DFT results

HSE12 gives AlRuBa₂O₆ (space group Fm3̄m) ([110], [001] shear strain component = +4.5%) (remark: not the ground state) a net moment of 0.30 μB per atom.